DFT results

Compound, Symmetry, System, Theory, Remark, Density of electronic states g(E) within roughly 0.4 eV on either side of the Fermi level [states/eV per atom]
zirconium carbosulfide MAX phase, P6_3/mmc, "neutral vacancy on the S sublattice (V_S), simulation box of 32 atoms", r²SCAN, -, 0.250
Ti3WSi8, C2, -, r²SCAN+D3(BJ), -, 0.376
TaWMoS6, -, "neutral vacancy on the S sublattice (V_S) (next to 1 Ta and 2 W) in a sheet, simulation box of 27 atoms", optB88-vdW, -, 0.433
cubic Laves phase TiCo2, -, "Zr incorporated on the Ti sublattice (Zr_Ti), 12.5% Zr doping", TPSS, -, 1.383
ordered Zr0.25Ti0.75N, Pm-3m, "neutral vacancy on the Ti sublattice (V_Ti), simulation box of 32 atoms", GGA-PBE, -, 0.413
SrIr2, Fd-3m, "neutral N interstitial, 24-atom cell", DFT-LDA, -, 0.815
Ta6CN2, P312, "neutral C on the N site (C_N) (site 1 of 2), simulation box of 27 atoms", GGA-PBEsol, -, 0.311
VZn3, Pm-3m, "In incorporated on the Zn sublattice (In_Zn), substituted fraction x = 1/24", DFT-LDA, -, 0.452
ordered W0.5Mo0.5Si2, I4_1/amd, -, GGA-PBEsol, -, 0.125
Ga6AsP2Sb3, P31m, -, DFT-LDA, -, 0.079
Hf2CN, R-3m, "neutral vacancy on the Hf sublattice (V_Hf), simulation box of 52 atoms", GGA-PBE, -, 0.188
Ta2Ti2P3N, I4/mmm, -, r²SCAN+rVV10, -, 0.661
LiAg3, I4/mmm, "Ni incorporated on the Ag sublattice (Ni_Ag) (site 1 of 2), 16.7% Ni doping", GGA-PBE, -, 0.403
ordered Ta0.5Nb0.5C, P-6m2, "Hf incorporated on the Nb sublattice (Hf_Nb), 25% Hf doping", GGA-PBE, -, 0.722
MoB2, P63/mmc, "C substituting for B (site 2 of 3), 12.5% C", GGA-PBEsol, -, 0.416
Hf8C5, R-3m, "Zr incorporated on the Hf sublattice (Zr_Hf) (3-fold site), substituted fraction x = 1/16", GGA-PBE, -, 0.409
C11b tungsten disilicide, -, biaxially strained by -0.5% in the (001) plane, DFT-LDA, -, 0.133
NbTi3O8, Cmmm, "neutral vacancy on the Ti sublattice (V_Ti) (site 2 of 2), simulation box of 24 atoms", GGA-PBEsol, -, 0.360
WVS4, P-6m2, "Br incorporated on the S sublattice (Br_S) (next to 3 V), 25% Br doping", GGA-PBE, doubtful, 0.117
orthorhombic osmium diboride, -, -, GGA-PBE, -, 0.228
rocksalt titanium nitride, -, "Se incorporated on the N sublattice (Se_N), substituted fraction x = 1/16", GGA-PBE, -, 0.441
NbWS4, P-6m2, -, vdW-DF-cx, -, 0.363
InBAs2, P-4m2, -, revPBE, -, 0.086
lutetium dihydride, I4/mmm, "neutral vacancy on the Lu sublattice (V_Lu), -2% biaxial strain in the (001) plane, 24-atom supercell", GGA-PBEsol, -, 0.191